formula, symmetry, system, theory, average outward relaxation of the first-neighbor shell around the defect [Å], largest displacement of a host atom [Å]
Mg2Ga2S5, P-3m1, "neutral S-on-Ga antisite, 36-atom cell", r2SCAN+D3(BJ), 0.149, 0.437
HgTeSe₂, C2/m, "neutral antisite mercury on the tellurium sublattice, supercell of 36 atoms", r2SCAN+D3(BJ), -0.039, 0.050
NiCu2Al4, I4/mmm, "neutral Cu vacancy, 28-atom cell", r2SCAN, -0.042, 0.052
RbNaZnS₂, C2/c, "neutral sulfur vacancy, supercell of 30 atoms", r2SCAN, -0.357, 0.529
MgZn3Sn2O8, Imm2, "neutral O vacancy (next to 1 Sn and 3 Zn), 28-atom cell", r2SCAN, 0.011, 0.295
ZrTi3N, Pm-3m, "neutral Zr vacancy, 35-atom cell", r2SCAN, 0.004, 0.057
ordered Ga₀.₇₅Al₀.₂₅P₀.₅Sb₀.₅, Amm2, "neutral phosphorus vacancy (next to 4 Ga), supercell of 32 atoms", r2SCAN, -0.221, 0.378
ordered Ba₀.₅Ca₀.₅AuAs, P-3m1, "neutral antisite calcium on the barium sublattice, supercell of 24 atoms", r2SCAN, -0.060, 0.074
CaP2N4, Cc, "neutral P-on-N antisite (site 3 of 4), 28-atom cell", r2SCAN, 0.095, 0.582
Ba₂ScTaO₆, P4/mmm, "neutral barium vacancy, supercell of 30 atoms", r2SCAN, 0.071, 0.145
Y2Ir3CoGa4, P-4m2, "neutral Ga vacancy (site 3 of 3), 30-atom cell", r2SCAN, -0.467, 0.730
KLaGeS4, P21, "neutral Ge-on-S antisite (site 4 of 4), 28-atom cell", r2SCAN, -0.331, 0.508
CrPO₅, Cc, "neutral phosphorus vacancy, supercell of 28 atoms", r2SCAN, 0.195, 0.325
ordered In₀.₂₅Ga₀.₇₅As₀.₂₅Sb₀.₇₅, Pmm2, "neutral indium vacancy, supercell of 32 atoms", r2SCAN, -0.337, 0.543
Sr₂MgIr₄Sb₃, P-4m2, "neutral antisite magnesium on the antimony sublattice (4-fold site), supercell of 30 atoms", r2SCAN, 0.044, 0.045
aluminum orthovanadate, Pnc2, "neutral antisite aluminum on the vanadium sublattice, supercell of 24 atoms", HSE06, 0.081, 0.143
Mn₂Zn₅Ga, Pbam, "neutral zinc vacancy (site 3 of 3), supercell of 32 atoms", r2SCAN, -0.028, 0.076
ordered Hf₀.₈Zr₀.₂S₀.₄Se₁.₆, P3m1, "neutral selenium vacancy (site 6 of 8), supercell of 45 atoms", r2SCAN+D3(BJ), 0.319, 0.343
ordered Hf₀.₇₅Ti₀.₂₅Se₁.₅Te₀.₅, P2/m, "neutral tellurium vacancy, supercell of 24 atoms", r2SCAN+D3(BJ), -0.037, 0.062
ordered Cd₀.₆Hg₀.₄Se, Cm, "neutral selenium vacancy (site 3 of 3), supercell of 30 atoms", HSE06, -0.140, 0.828
ordered PtSe₁.₆Te₀.₄, P3m1, "neutral platinum vacancy (site 1 of 5), supercell of 45 atoms", r2SCAN+D3(BJ), 0.097, 0.233
In3Al5PAs7, R3m, "neutral Al vacancy (site 5 of 5), 48-atom cell", r2SCAN, -0.035, 0.080
Pd₂Au₃Cu, C2/m, "neutral antisite gold on the palladium sublattice (site 3 of 3), supercell of 36 atoms", r2SCAN, 0.018, 0.038
Sn₂HgS₃, I4/mmm, "neutral antisite tin on the sulfur sublattice (next to 4 Hg and 2 Sn), supercell of 30 atoms", r2SCAN, 0.028, 0.331